{"compound": "wurtzite GaN", "space_group": "P63mc", "system": "As on N's site next to Li on Ga's site, charge +1, spin 1/2, about C1 symmetry, nucleus: Ga with 3 N at 1.91 to 1.94 Å and 1 As at 2.46 Å, 2.46 Å from the atom with the most spin", "method": "DD-PBE0 on HSE06 geometries", "remark": "a lower, rearranged state exists; the isotropic part lacks core polarization", "isotropic ⁶⁹Ga hyperfine coupling a [MHz]": 39.0, "axial ⁶⁹Ga hyperfine coupling b (A∥ = a + 2b) [MHz]": 16.9}